{"formula": "Rh6 Si4 U1", "sg": "P-6m2, no. 187", "xc": "r2SCAN", "shortest Rh–Si distance [Å]": 2.41, "shortest U–Rh distance [Å]": 3.04}
{"formula": "ordered SnTe0.25Se0.75", "sg": "Pm, no. 6", "case": "119Sn Mössbauer parameters", "xc": "r²SCAN+rVV10", "mean isomer shift δ with respect to CaSnO3 or SnO2 [mm/s]": 3.59}
{"formula": "Ca1 Fe1 Ir1 Si2", "sg": "I-4m2, no. 119", "xc": "r2SCAN", "bulk modulus [GPa]": 123}
{"formula": "B1 lanthanum phosphide", "xc": "r²SCAN+rVV10", "electronic density of states at the Fermi level N(E_F) [per eV per atom]": 0.016}
{"formula": "HfO2 (hafnium oxide)", "sg": "Pmn2_1, no. 31", "xc": "r²SCAN shifted to the HSE06 gap", "E_onset (direct absorption, α = 1/μm) [eV]": 5.92, "calculated absorption edge offset above E_g [eV]": 0.45, "E_onset (direct absorption, α = 10/μm) [eV]": 6.75, "α_dir(589 nm) [per μm]": 0.00, "maximum theoretical PV efficiency for a 0.5-micrometer-thick absorber (direct absorption only) [%]": 0.0}
{"formula": "C22H20Br2N4O6S2", "sg": "P-1", "xc": "r²SCAN+rVV10", "number of electrons in occupied 2p states per N atom": 3.3, "occupied N 2p band center relative to the valence band maximum [eV]": -5.81, "number of electrons in occupied 3p states per S atom": 1.6, "occupied S 3p band center relative to the valence band maximum [eV]": -7.68, "number of electrons in occupied 4p states per Br atom": 5.0, "occupied Br 4p band center relative to the valence band maximum [eV]": -2.52}
{"formula": "Cu8 Hf1 In3", "sg": "R3m, no. 160", "xc": "r2SCAN", "nearest-neighbour Cu–Cu distance [Å]": 2.48, "shortest Cu–In distance [Å]": 2.91, "shortest Hf–Cu distance [Å]": 2.91}
{"formula": "TlPa2S5", "sg": "I4/mcm", "xc": "r²SCAN+rVV10", "energy above the hull (EAH) [meV/atom]": 0.0, "E_coh [eV atom⁻¹]": 5.55, "theoretical density [g/cm³]": 7.15, "formation energy per atom including spin-orbit coupling [eV atom⁻¹]": -1.605}
{"formula": "C3 Cu1 Ti4", "sg": "P6_3/mmc, no. 194", "xc": "r2SCAN", "shortest Ti–C distance [Å]": 2.08, "shortest Ti–Cu distance [Å]": 2.69}
{"formula": "GeTe2 (germanium ditelluride)", "sg": "Fdd2, no. 43", "xc": "r²SCAN+rVV10", "ΔE_f [eV atom⁻¹]": -0.01}
{"formula": "La2MnRh3P4", "sg": "P-4m2", "xc": "r2SCAN", "remark": "metallic, and in good metals electrons carry most of the heat", "ratio of bulk modulus to shear modulus": 2.14, "longitudinal sound velocity [km s⁻¹]": 5.47, "shear wave velocity [km s⁻¹]": 2.94, "mean sound speed [km s⁻¹]": 3.28, "Debye temperature θ_D [K]": 378, "κ_L,min [W m-1 K-1]": 0.94}
{"formula": "Pd1 Si3 Y1", "sg": "P2/m, no. 10", "xc": "r2SCAN", "imaginary part of the dielectric constant due to interband transitions at 0.5 eV": 45, "imaginary part of the dielectric constant due to interband transitions at 0.75 eV": 33, "imaginary part of the dielectric constant due to interband transitions at 1 eV": 28, "imaginary part of the dielectric constant due to interband transitions at 1.25 eV": 21, "imaginary part of the dielectric constant due to interband transitions at 1.5 eV": 18, "imaginary part of the dielectric constant due to interband transitions at 2 eV": 18}